Simulation summary

When Y4Rh7As6 [Im-3m] is calculated with r2SCAN meta-GGA, the Y 4d partial density of states at the Fermi level per eV per Y atom is 0.26, the Rh 4d partial density of states at the Fermi level per eV per Rh atom is 0.56, the As 4s partial density of states at the Fermi level per eV per As atom is 0.046 and the As 4p partial density of states at the Fermi level per eV per As atom is 0.24.
When wurtzite CuH is calculated with r2SCAN meta-GGA, the Pugh ratio (K/G) is 3.24, the longitudinal sound velocity is 4.96 km s⁻¹, the transverse sound velocity is 2.32 km s⁻¹, the mean sound velocity v_m is 2.61 km s⁻¹, the θ_D is 391 K and the minimum lattice thermal conductivity κ_min is 1.3 W/(m·K).
When the 119Sn Mössbauer effect in CaNiSn2 [Cmcm] is calculated with r2SCAN meta-GGA, the Sn isomer shift δ (vs. CaSnO3 or SnO2) is 2.00 mm/s, the quadrupole splitting ΔE_Q of Sn is -1.10 mm/s, the electric field gradient V_zz at Sn is 13.0 ×10²¹ V/m² and the tin electric field gradient (EFG) asymmetry parameter is 0.41.
When Rb2Sb2OF10 [P2_1/c] is calculated with r2SCAN meta-GGA, the stiffness coefficient c44 is 5.3 GPa, the stiffness coefficient c55 is 6.8 GPa, the stiffness coefficient c66 is 7.5 GPa, the stiffness coefficient c15 is -0.4 GPa, the stiffness coefficient c25 is 2.8 GPa and the stiffness coefficient c35 is 3.0 GPa.
We ran r2SCAN meta-GGA on Zr2Se3 [Cc] (remark: metallic, and in good metals electrons carry most of the heat) and found that its Pugh ratio (K/G) is 1.59, its longitudinal sound velocity is 4.62 km s⁻¹, its transverse sound velocity is 2.70 km s⁻¹, its mean sound velocity v_m is 2.99 km s⁻¹, its θ_D is 312 K and its minimum lattice thermal conductivity κ_min is 0.68 W/(m·K).
We ran r²SCAN+rVV10 shifted to the HSE06 gap on MgSn2Te4 [C2/m] and found that its index of refraction at 12° to the a-axis for a wavelength of 589 nm is 4.14, its refractive index at 33° from [001] at a wavelength of 589 nm is 4.06 and its refractive index n_b at 589 nm is 4.12.
When Se [C2/c] is calculated with r²SCAN + spin-orbit coupling, the electronic band gap at the r2SCAN+SOC level is 0.48 eV. Measurements on Se (hexagonal tellurium structure) find a band gap of 1.8 eV (298 K).
We ran r2SCAN meta-GGA on Ba3Mg4Au4 [Immm] (remark: metallic, and in good metals electrons carry most of the heat) and found that its Pugh ratio (K/G) is 2.39, its longitudinal sound velocity is 3.00 km s⁻¹, its transverse sound velocity is 1.56 km s⁻¹, its mean sound velocity v_m is 1.74 km s⁻¹, its θ_D is 173 K and its minimum lattice thermal conductivity κ_min is 0.38 W/(m·K).
We ran r2SCAN meta-GGA on Sr2Ca6Ru [Fm-3m] and found that its cell volume per atom is 41.6 Å3/atom.
We ran r²SCAN+U on weberite Na2CuFeF7 [C2/c] and found that its E_above_hull is 7 meV per atom and its mass density is 3.59 g/cm^3.
When Rb2NaIn3Br6 [C2/m] is calculated with r²SCAN+rVV10, the Bader volume averaged over Rb sites is 28.7 Å3, the Bader volume averaged over Na sites is 10.1 Å3, the Bader volume averaged over In sites is 33.1 Å3 and the Bader volume averaged over Br sites is 42.6 Å3.
We ran r2SCAN meta-GGA on HfTi2Nb [P4/mmm] and found that its unscreened plasma energy of the conduction electrons is 3.71 eV, its lowest bare plasma energy over all polarisations is 3.33 eV, its lowest plasmon excitation energy is 13.38 eV, its localised surface plasmon Q factor (−ε_1/ε_2) for 633 nm light is 0.19, its solar absorptance of an opaque sample is 41 % and its light transmittance τ_v of a 10 nm layer is 29 %.
When VNi [Pmma] is calculated with r2SCAN meta-GGA, the reflectivity at 450 nm is 59 %, the reflectivity at 550 nm is 61 %, the reflectivity at 633 nm is 58 % and the reflectivity at 650 nm is 58 %.
When FeNi2Ir [Pmmn] is calculated with r2SCAN meta-GGA, the ε_2^inter(3 eV) is 19 and the ε_2^inter(5 eV) is 6.3.
When Ti2Ru4Ga3 [P-3m1] is calculated with r2SCAN meta-GGA, the average interband ε₂ between 800 and 2500 nm is 19.
We ran r2SCAN meta-GGA on Ca3Hf3WN8 [R-3m] and found that its energy separation ΔE to the next valence band is 0.00 eV.
We ran r2SCAN meta-GGA on rock-salt DyP and found that its Dy 5d partial density of states at the Fermi level per eV per Dy atom is 0.076 and its P 3p partial density of states at the Fermi level per eV per P atom is 0.082.
When CrNiPt2 [P4/mmm] is calculated with r2SCAN meta-GGA, the plasma energy ħω_p is 5.19 eV, the v_F,rms is 4.39 ×10⁵ m/s, the product of electrical resistivity ρ and carrier mean free path λ is 8.70 ×10⁻¹⁶ Ω m², the lowest Drude plasma frequency is 5.16 eV, the largest principal plasma frequency is 5.20 eV and the resistivity–mean free path product along the best axis is 8.63 ×10⁻¹⁶ Ω m².
When Sc3Rh3GeAs2 [P-62m] is calculated with r2SCAN meta-GGA, the formation energy per atom is -1.22 eV/atom.
When C18H12Br5Fe2N6S6 [R3] is calculated with r²SCAN+rVV10, the number of 1s electrons per hydrogen atom in filled states is 0.7, the H 1s-band center vs. VBM (occupied states) is -7.86 eV, the number of 3p electrons per sulfur atom in filled states is 3.7, the S 3p-band center vs. VBM (occupied states) is -4.72 eV, the number of 4p electrons per bromine atom in filled states is 5.6 and the Br 4p-band center vs. VBM (occupied states) is -2.19 eV.
When NbPd6Cu5 [Cmmm] is calculated with r2SCAN meta-GGA, the plasma energy ħω_p is 4.02 eV, the v_F,rms is 5.06 ×10⁵ m/s, the product of electrical resistivity ρ and carrier mean free path λ is 17.0 ×10⁻¹⁶ Ω m², the lowest Drude plasma frequency is 3.09 eV, the largest principal plasma frequency is 4.42 eV and the resistivity–mean free path product along the best axis is 14.5 ×10⁻¹⁶ Ω m².
We ran r2SCAN meta-GGA on Sc3Pt4Al7 [C2/m] and found that its reflectivity at 450 nm is 49 %, its reflectivity at 550 nm is 57 %, its reflectivity at 633 nm is 62 % and its reflectivity at 650 nm is 62 %.
We ran r²SCAN+U on BaMn(PO4)2 [C2/m] and found that its largest on-site spin moment (sphere-integrated) is 2.54 μB.
When Zr3SnS [Pnma] is calculated with r2SCAN meta-GGA, the shear modulus μ is 61.2 GPa, the Young's modulus is 157 GPa, the Poisson ratio is 0.29, the mass density is 6.79 g/cm^3, the bulk modulus (K) is 123 GPa and the universal anisotropy index (5G_V/G_R + K_V/K_R − 6) is 0.58.